Formula	Symmetry	System	Method	Remark	Theoretical bandgap energy [eV]	experimental value
wurtzite GeC	P63mc	(10-10) surface, 16.9 Å film, hydrogen-capped	PBE	-	2.47	-
Ga1 P1	-	-	GW (G0W0@PBE)	-	1.99	band gap = 2.24 eV (sphalerite, 298 K)
Cr1 Mo5 Si2	P$\bar{4}$m2	-	r2SCAN	-	0.00	-
Cd1 Hg2 Se1 Te2	P3m1	-	r2SCAN	-	0.00	-
Ta2CSe	P-6m2	(11-20) surface, 4.8 Å film	PBE	-	0.00	-
ilmenite-type LiTaO3	R-3	-	LDA (VWN)	-	4.36	LiTaO3 (R3c): band gap = 4.6 eV
WGe2	I4/mmm	(100) surface, 5.0 Å film	r2SCAN	-	0.00	-
PtInGa	F-43m	(110) surface, 4.4 Å film	PBEsol	-	0.00	-
Li2 Nb1 O6 Ta1	R$\bar{3}$	(11$\bar{2}$0) facet, d$_{slab}$ = 10.4 Å	PBE	doubtful: the cells may differ in a second way, such as a distortion that only some of them made, so their differences needn't come from the stated change	3.23	-
Al3 Ga1 In2 O12 Y2	R3	-	PBEsol	-	3.16	-
Mo1 Se3 Te1 W1	C2/m	two-dimensional (2D) nanosheet, 1-layer slab	rev-vdW-DF2	-	1.31	-
As1 Ga4 In4 P7	Pm	-	revTPSS	-	0.98	-
PbCdTe2	R-3m	(10-10) surface, 5.2 Å film	r2SCAN	-	0.90	-
MgZnO2	R3m	-	PBE	-	1.66	Mg0.5Zn0.5O (alloy): band gap = 4.5 eV (film)
As1 Ga3 P1 Sb1	P3m1	(11$\bar{2}$0) facet, d$_{slab}$ = 8.2 Å	LDA	-	0.94	-
Al1 As3 Ga1 In3 N2	Cm	(010) facet, d$_{slab}$ = 5.8 Å	LDA	-	0.51	-